orthorhombic PbIn2GaBr5 (Cmc21, #36) by r²SCAN+rVV10 => formation energy from the elements -0.73 eV per atom
orthorhombic MnPd6Au5 (Cmmm, #65) by r2SCAN meta-GGA => formation energy from the elements -0.21 eV per atom
triclinic NaEuP3O9 (P-1, #2) by r2SCAN meta-GGA => formation energy from the elements -2.60 eV per atom
Ca6MgAg (I4/mmm) by r2SCAN meta-GGA => formation energy from the elements -0.06 eV per atom
orthorhombic YRhO3 (Cmcm, #63) by r2SCAN meta-GGA => formation energy from the elements -2.41 eV per atom
hexagonal V5Ga4 (P63/mcm, #193) by r2SCAN meta-GGA => formation energy from the elements -0.25 eV per atom
orthorhombic Mg3RhZn (Pmmn, #59) by r2SCAN meta-GGA => formation energy from the elements -0.28 eV per atom
rhombohedral KErTe2 (R-3m, #166) by r²SCAN+rVV10 => formation energy from the elements -1.64 eV per atom
Ba2RuO5 (P4/mmm) by r2SCAN meta-GGA => formation energy from the elements -2.10 eV per atom
tetragonal Sc5Ni4Zn (P4/mmm, #123) by r2SCAN meta-GGA => formation energy from the elements -0.45 eV per atom
HfCd2In (P4/mmm) by r2SCAN meta-GGA => formation energy from the elements -0.14 eV per atom
rhombohedral Ba2Mg2Zn15 (R-3m, #166) by r2SCAN meta-GGA => formation energy from the elements -0.16 eV per atom
C18H34MnN4O14 (P-1) by r²SCAN+rVV10 => formation energy from the elements -0.62 eV per atom
cubic Mg7Al (Fm-3m, #225) by r2SCAN meta-GGA => formation energy from the elements 0.03 eV per atom
monoclinic YSc3Te2 (C2/m, #12) by r²SCAN+rVV10 => formation energy from the elements -0.94 eV per atom
cubic Cs2CaPuBr6 (Fm-3m, #225) by r²SCAN+U => formation energy from the elements -2.10 eV per atom
orthorhombic NaTl2SrBr5 (Cmc21, #36) by r²SCAN+rVV10 => formation energy from the elements -1.59 eV per atom
triclinic PdTeICl (P-1, #2) by r²SCAN+rVV10 => formation energy from the elements -0.47 eV per atom
orthorhombic La3Ni4Zn4 (Immm, #71) by r2SCAN meta-GGA => formation energy from the elements -0.33 eV per atom
Mn2CoNi9 (P4/mmm) by r2SCAN meta-GGA => formation energy from the elements -0.14 eV per atom
orthorhombic CuCdPtO4 (Imma, #74) by r2SCAN meta-GGA => formation energy from the elements -0.88 eV per atom
Nb2FeSi3 (P63/mmc) by r2SCAN meta-GGA => formation energy from the elements -0.53 eV per atom
BaSr2Au (R-3m) by r2SCAN meta-GGA => formation energy from the elements -0.41 eV per atom
tetragonal CaAg8 (I4/mmm, #139) by r2SCAN meta-GGA => formation energy from the elements -0.05 eV per atom
monoclinic MgGeBr4 (C2/m, #12) by r²SCAN+rVV10 => formation energy from the elements -1.12 eV per atom
CaIr2Ga2 (I4/mmm) by r2SCAN meta-GGA => formation energy from the elements -0.66 eV per atom
trigonal V6C2N (P-3m1, #164) by r2SCAN meta-GGA => formation energy from the elements -0.75 eV per atom
trigonal Y2NiPt3In2 (P3m1, #156) by r2SCAN meta-GGA => formation energy from the elements -0.91 eV per atom
monoclinic CuBr2 (copper(II) bromide) (C2/m, #12) by r²SCAN+rVV10 => formation energy from the elements -0.40 eV per atom; vs experiment: CuBr2 (monoclinic, C2/m): formation enthalpy = -141.8 kJ/mol, or -0.4899 eV/atom
orthorhombic VMoB (Pnma, #62) by r2SCAN meta-GGA => formation energy from the elements -0.56 eV per atom
orthorhombic SrY2GeN4 (Cmcm, #63) by r2SCAN meta-GGA => formation energy from the elements -1.28 eV per atom
rhombohedral NaLi2MnH6 (R3, #146) by r2SCAN meta-GGA => formation energy from the elements -0.23 eV per atom